Computed values

triclinic MnSb<sub>2</sub>Se<sub>4</sub> (P-1, triclinic) | rVV10 (remark: not the ground state) | lattice parameter a 4.049 Å | b-axis length 6.972 Å | length of lattice vector c 14.05 Å
monoclinic GeSi<sub>3</sub>C<sub>3</sub>Sn (Cm, monoclinic) | PBEsol | lattice parameter a 6.786 Å | b-axis length 6.880 Å | length of lattice vector c 5.756 Å | density 4.677 g/cm3 | average nearest-neighbor distance 1.999 Å | conventional unit cell angle β 124.6 degrees
monoclinic In<sub>2</sub>Al<sub>2</sub>P<sub>3</sub>As (Pm, monoclinic), point defect Te<sub>As</sub>, substitution level 1/4 | r2SCAN | lattice parameter a 7.044 Å | b-axis length 4.052 Å | length of lattice vector c 7.119 Å | average bond length at the dopant site (4 nearest neighbors) 2.764 Å | change in cell volume per atom 1.695 %
monoclinic Ge<sub>3</sub>Si (P2/m, monoclinic), point defect As<sub>Ge</sub> (next to 3 Ge and 1 Si), substitution level 1/24 | r2SCAN | lattice parameter a 6.522 Å | b-axis length 3.953 Å | length of lattice vector c 6.865 Å | average bond length at the dopant site (4 nearest neighbors) 2.473 Å | change in cell volume per atom 0.391 %
cubic yttrium magnesium zinc sulfide Y<sub>4</sub>MgZnS<sub>8</sub> (F-43m, cubic) | r2SCAN | lattice parameter a 11.05 Å
NbPt2Si3 (Pmc21) | r2SCAN | lattice parameter a 3.556 Å | b-axis length 9.363 Å | length of lattice vector c 5.515 Å
orthorhombic HfSnSi<sub>2</sub>O<sub>8</sub> (Cmm2, orthorhombic) | PBE | lattice parameter a 6.383 Å | b-axis length 6.434 Å | length of lattice vector c 5.989 Å | density 6.499 g/cm3 | average nearest-neighbor distance 1.847 Å | Sn–neighbour distance averaged over the 6 closest atoms 2.072 Å
Fe5PtNi4 (P2/m) | PBE | lattice parameter a 4.447 Å | b-axis length 2.579 Å | length of lattice vector c 10.52 Å | conventional unit cell angle β 98.45 degrees